At the rev-vdW-DF2 level, CO2 adsorbed on Ru(0001), with a quarter layer of O in hcp hollows (2×2) (coverage 0.99 per nm², intact) shows a shortest O(adsorbate)-Ru(surface) bond length of 2.45 Å.
At the r2SCAN+rVV10 level, HCOOH on the bare RuAl(110) surface (adsorbed without dissociation, 1.00/nm²) (remark: at best metastable, as a reacted form is lower in r2SCAN+rVV10) shows a shortest O(adsorbate)-Ru(surface) bond length of 2.23 Å, a shortest C(adsorbate)-Ru(surface) bond length of 2.05 Å, a shortest O(adsorbate)-Al(surface) bond length of 1.93 Å, a largest Δr(C–O) upon adsorption of 0.157 Å, a largest Δr(C–H) upon adsorption of -0.007 Å and a largest Δr(O–H) upon adsorption of -0.001 Å.
At the vdW-DF2 level, methanol adsorbed on clean RuO2(110) (adsorbed without dissociation, 0.85/nm²) shows a shortest O(adsorbate)-Ru(surface) bond length of 2.23 Å.